First-principles data

Task: estimate the rVV10 result for U$_2$CuAuSn$_2$ (P-6m2, no. 187) (SL with (m, n) = (1, 1)).
Answer: magnetic moment 0.9 μB/atom